DFT results

transition-state theory on r2SCAN+rVV10 gives HfCl4 adsorbed on a full inhibitor layer of acetic acid (bound by AcOH + OH* → C2H3O2* + H2O; 5.4 per nm²) on amorphous Al2O3 with 7.2 OH per nm² (1.11 nm² cell) (remark: not checked against measurements; one patch of a glass that a learned potential made; the reference layer relaxed to a lower form; the slab has a lower form; with estimated vibrations) an Arrhenius E_a for molecular desorption at 250 °C of 1.80 eV, a log₁₀ of the Arrhenius prefactor for desorption of the intact molecule, in s⁻¹, at 250 °C of 18.7, a 150 °C rate constant for desorption as the intact molecule, as log10(k/s⁻¹) of -2.7, a 250 °C rate constant for desorption as the intact molecule, as log10(k/s⁻¹) of 1.4 and a 350 °C rate constant for desorption as the intact molecule, as log10(k/s⁻¹) of 4.2.
transition-state theory on r2SCAN+rVV10 gives tetrakis(dimethylamido)hafnium adsorbed on a full inhibitor layer of butanethiol (bound by BuSH + OH* → C4H9S* + H2O; 3.1 per nm²), less one molecule per cell, on amorphous Ta2O5 with 4.7 OH per nm² (1.27 nm² cell) (remark: not checked against measurements; one patch of a glass that a learned potential made; the slab has a lower form; with estimated vibrations) an Arrhenius E_a for molecular desorption at 250 °C of 1.35 eV, a log₁₀ of the Arrhenius prefactor for desorption of the intact molecule, in s⁻¹, at 250 °C of 23.7, a 150 °C rate constant for desorption as the intact molecule, as log10(k/s⁻¹) of 7.7, a 250 °C rate constant for desorption as the intact molecule, as log10(k/s⁻¹) of 10.7 and a 350 °C rate constant for desorption as the intact molecule, as log10(k/s⁻¹) of 12.8.
transition-state theory on HSE06-D3(BJ)//r2SCAN+rVV10 predicts that MoCl5 adsorbed on a full inhibitor layer of acetylacetone (enol) (bound by Hacac + OH* → C5H7O2* + H2O; 2.0 per nm²), less one molecule per cell, on amorphous TiO2 surface with an OH density of 4.1 nm⁻² (1.46 nm² of surface per supercell) (remark: not checked against measurements; one patch of a glass that a learned potential made; with estimated vibrations) has an Arrhenius E_a for molecular desorption at 400 °C of 1.32 eV, a 250 °C rate constant for desorption as the intact molecule, as log10(k/s⁻¹) of 4.5, a 400 °C rate constant for desorption as the intact molecule, as log10(k/s⁻¹) of 7.3 and a 550 °C rate constant for desorption as the intact molecule, as log10(k/s⁻¹) of 9.1.
transition-state theory on r2SCAN+rVV10 gives MoCl5 adsorbed on a full inhibitor layer of butanethiol (bound by BuSH + OH* → C4H9S* + H2O; 4.1 per nm²) on amorphous WO3 with 4.1 × 10¹⁴ OH/cm² (model of W native oxide) (1.46 nm² of surface per supercell) (remark: not checked against measurements; one patch of a glass that a learned potential made; with estimated vibrations) an Arrhenius E_a for molecular desorption at 400 °C of 0.52 eV, a log₁₀ of the Arrhenius prefactor for desorption of the intact molecule, in s⁻¹, at 400 °C of 16.5, a 250 °C rate constant for desorption as the intact molecule, as log10(k/s⁻¹) of 11.5 and a 400 °C rate constant for desorption as the intact molecule, as log10(k/s⁻¹) of 12.6.
transition-state theory on rev-vdW-DF2//r2SCAN+rVV10 gives tris(dimethylamino)(methyl)silane adsorbed on clean (110) facet of W (1.13 nm² of surface per supercell) (remark: this method missed its lab check on desorption) an Arrhenius E_a for molecular desorption at 250 °C of 1.53 eV, a 150 °C rate constant for desorption as the intact molecule, as log10(k/s⁻¹) of 3.6, a 250 °C rate constant for desorption as the intact molecule, as log10(k/s⁻¹) of 7.1, a 350 °C rate constant for desorption as the intact molecule, as log10(k/s⁻¹) of 9.4 and a 450 °C rate constant for desorption as the intact molecule, as log10(k/s⁻¹) of 11.1.
transition-state theory on ωB97M-V//r2SCAN+rVV10 gives N,N-dimethylaniline adsorbed on methylated a-SiO2 (SiOCH model) with 2.8 Si-CH3 and 1.4 OH per nm² (1.45 nm² of surface per supercell) (remark: not checked against measurements; one patch of a glass that a learned potential made; the slab may have a lower form) an Arrhenius E_a for molecular desorption at 250 °C of 0.88 eV, a 150 °C rate constant for desorption as the intact molecule, as log10(k/s⁻¹) of 7.8, a 250 °C rate constant for desorption as the intact molecule, as log10(k/s⁻¹) of 9.8, a 350 °C rate constant for desorption as the intact molecule, as log10(k/s⁻¹) of 11.2 and a 450 °C rate constant for desorption as the intact molecule, as log10(k/s⁻¹) of 12.1.
transition-state theory on rev-vdW-DF2//r2SCAN+rVV10 gives MoO2Cl2 adsorbed on a full inhibitor layer of 3-hexyne (bound by hexyne → C6H9* + ½ H2; 2.8 per nm²), less one molecule per cell, on clean TiN(100) (1.78 nm² of surface per supercell) (remark: not checked against measurements; its electronic state is in doubt; with estimated vibrations) an Arrhenius E_a for molecular desorption at 400 °C of 3.48 eV, a 250 °C rate constant for desorption as the intact molecule, as log10(k/s⁻¹) of -14.4, a 400 °C rate constant for desorption as the intact molecule, as log10(k/s⁻¹) of -6.9 and a 550 °C rate constant for desorption as the intact molecule, as log10(k/s⁻¹) of -2.2.
transition-state theory on rev-vdW-DF2//r2SCAN+rVV10 predicts that MoCl5 adsorbed on clean (111) facet of Rh (0.99 nm² of surface per supercell) (remark: this method missed its lab check on desorption; its electronic state is in doubt; r2SCAN+rVV10's magnetism here may be an artefact) has an Arrhenius E_a for molecular desorption at 250 °C of 4.22 eV, a 150 °C rate constant for desorption as the intact molecule, as log10(k/s⁻¹) of -32.0, a 250 °C rate constant for desorption as the intact molecule, as log10(k/s⁻¹) of -22.4, a 350 °C rate constant for desorption as the intact molecule, as log10(k/s⁻¹) of -15.9 and a 450 °C rate constant for desorption as the intact molecule, as log10(k/s⁻¹) of -11.2.
transition-state theory on optB88-vdW//r2SCAN+rVV10 predicts that CF3COOH adsorbed on amorphous Si3N4, surface groups: 4.3 NH2/nm² + 4.3 NH/nm² (1.16 nm² of surface per supercell) (remark: not checked against measurements; one patch of a glass that a learned potential made; the slab has a lower form) has an Arrhenius E_a for molecular desorption at 250 °C of 0.92 eV, a 150 °C rate constant for desorption as the intact molecule, as log10(k/s⁻¹) of 6.4, a 250 °C rate constant for desorption as the intact molecule, as log10(k/s⁻¹) of 8.6, a 350 °C rate constant for desorption as the intact molecule, as log10(k/s⁻¹) of 10.0 and a 450 °C rate constant for desorption as the intact molecule, as log10(k/s⁻¹) of 11.0.
transition-state theory on r2SCAN+rVV10 predicts that acetylacetone (enol) adsorbed on OH-terminated wz-CoO(0001), 5.7 bridge-bonded OH per nm², a model for cobalt's native oxide (1.40 nm² of surface per supercell) (remark: not checked against measurements) has an Arrhenius E_a for molecular desorption at 250 °C of 0.77 eV, a log₁₀ of the Arrhenius prefactor for desorption of the intact molecule, in s⁻¹, at 250 °C of 17.6, a 150 °C rate constant for desorption as the intact molecule, as log10(k/s⁻¹) of 8.4, a 250 °C rate constant for desorption as the intact molecule, as log10(k/s⁻¹) of 10.2, a 350 °C rate constant for desorption as the intact molecule, as log10(k/s⁻¹) of 11.3 and a 450 °C rate constant for desorption as the intact molecule, as log10(k/s⁻¹) of 12.2.
transition-state theory on HSE06-D3(BJ)//r2SCAN+rVV10 predicts that MoF6 adsorbed on fluorine-functionalized amorphous HfO2 at a coverage of 6.7 F/nm² (1.19 nm² of surface per supercell) (remark: not checked against measurements; includes a rearrangement of the surface; one patch of a glass that a learned potential made; the slab has a lower form) has an Arrhenius E_a for molecular desorption at 250 °C of 1.38 eV, a 150 °C rate constant for desorption as the intact molecule, as log10(k/s⁻¹) of 1.5, a 250 °C rate constant for desorption as the intact molecule, as log10(k/s⁻¹) of 4.7, a 350 °C rate constant for desorption as the intact molecule, as log10(k/s⁻¹) of 6.8 and a 450 °C rate constant for desorption as the intact molecule, as log10(k/s⁻¹) of 8.3.
transition-state theory on rev-vdW-DF2//r2SCAN+rVV10 gives bis(cyclopentadienyl)ruthenium adsorbed on a full inhibitor layer of 3-hexyne (bound by hexyne → C6H9* + ½ H2; 2.7 per nm²), less one molecule per cell, on clean (111) facet of Cu (1.48 nm² of surface per supercell) (remark: not checked against measurements; with estimated vibrations) an Arrhenius E_a for molecular desorption at 250 °C of 0.62 eV, a 150 °C rate constant for desorption as the intact molecule, as log10(k/s⁻¹) of 8.8, a 250 °C rate constant for desorption as the intact molecule, as log10(k/s⁻¹) of 10.3 and a 350 °C rate constant for desorption as the intact molecule, as log10(k/s⁻¹) of 11.2.
transition-state theory on optB88-vdW//r2SCAN+rVV10 predicts that (cyclopentadienyl)trimethoxohafnium adsorbed on a full inhibitor layer of acetylacetone (enol) (bound by Hacac → C5H7O2* + ½ H2; 2.5 per nm²), less one molecule per cell, on clean (0001) facet of Ru (1.57 nm² of surface per supercell) (remark: not checked against measurements; with estimated vibrations) has an Arrhenius E_a for molecular desorption at 250 °C of 1.19 eV, a 150 °C rate constant for desorption as the intact molecule, as log10(k/s⁻¹) of 8.8 and a 250 °C rate constant for desorption as the intact molecule, as log10(k/s⁻¹) of 11.6.
transition-state theory on rev-vdW-DF2//r2SCAN+rVV10 predicts that MoCl5 adsorbed on a full inhibitor layer of (dimethylamino)trimethylsilane (bound by SiMe3(NMe2) → SiC5H14N* + ½ H2; 2.0 per nm²), less one molecule per cell, on clean (0001) facet of Co (1.47 nm² of surface per supercell) (remark: not checked against measurements; with estimated vibrations) has an Arrhenius E_a for molecular desorption at 400 °C of 4.47 eV, a 250 °C rate constant for desorption as the intact molecule, as log10(k/s⁻¹) of -25.2, a 400 °C rate constant for desorption as the intact molecule, as log10(k/s⁻¹) of -15.5 and a 550 °C rate constant for desorption as the intact molecule, as log10(k/s⁻¹) of -9.5.
transition-state theory on optB88-vdW//r2SCAN+rVV10 gives trimethoxy(phenyl)silane adsorbed on clean (110) facet of Mo (1.12 nm² of surface per supercell) (remark: not checked against measurements; crowded by its periodic images) an Arrhenius E_a for molecular desorption at 250 °C of 3.84 eV, a 150 °C rate constant for desorption as the intact molecule, as log10(k/s⁻¹) of -24.6, a 250 °C rate constant for desorption as the intact molecule, as log10(k/s⁻¹) of -15.9, a 350 °C rate constant for desorption as the intact molecule, as log10(k/s⁻¹) of -9.9 and a 450 °C rate constant for desorption as the intact molecule, as log10(k/s⁻¹) of -5.7.
transition-state theory on r2SCAN+rVV10 predicts that bis(ethylcyclopentadienyl)ruthenium adsorbed on a full inhibitor layer of ethanol (bound by EtOH + OH* → C2H5O* + H2O; 4.5 per nm²) on monoclinic ZrO2(-111), hydroxylated (4.5 bridging OH per nm²) (1.33 nm² of surface per supercell) (remark: not checked against measurements; with estimated vibrations) has an Arrhenius E_a for molecular desorption at 250 °C of 0.62 eV, a log₁₀ of the Arrhenius prefactor for desorption of the intact molecule, in s⁻¹, at 250 °C of 18.2, a 150 °C rate constant for desorption as the intact molecule, as log10(k/s⁻¹) of 10.8 and a 250 °C rate constant for desorption as the intact molecule, as log10(k/s⁻¹) of 12.2.